When In4CuAg2 [C2/m, monoclinic] (P = 1 GPa) is calculated with PBEsol, the DOS within ~0.2 eV of E_F is 0.362 states/eV per atom.

We ran r²SCAN on Lu3Rh2Pt [P4/mmm] (remark: doubtful) and found that its DOS within ~0.2 eV of E_F is 0.388 states/eV per atom.